Calculated properties

[r2SCAN + T-matrix and Boltzmann transport] 4H-SiC, substitutional tungsten on the carbon site, 4H, W on the C(h) site, off-center (interstitial–vacancy-like), q = +3, 1 unpaired electron, no free-carrier scattering, direction-averaged (remark: this method missed its lab check on dopants that give free carriers; the defect's scattering is probably a little low; leaves out scattering by the defect's spin or reorientation): lattice thermal conductivity at 300 K for a defect concentration of 1 × 10¹⁷ cm⁻³ = 420 W/m-K, phonon thermal conductivity at 300 K and a defect density of 1 × 10¹⁸ cm⁻³ = 370 W/m-K, lattice thermal conductivity κl (300 K, 1e19 defects/cm³) = 230 W/m-K, κ_latt(300 K) at a defect concentration of 1×10²⁰ cm⁻³ = 85.7 W/m-K